Computed values

Compound & System & Method & Shortest H(molecule)–N(sheet) distance [Å] & H-H bond length in the molecule [Å] & max. atomic displacement (sheet) [Å] & Magnetic moment from the integrated net spin density [μ_B] \\
\hline
one H2 molecule on free-standing monolayer h-BN with a four-atom hole (one N and its three neighbours) whose 6 rim atoms each carry one H & in its physisorption well & r²SCAN+rVV10 & 3.06 & 0.744 & 0.01 & 0.00 \\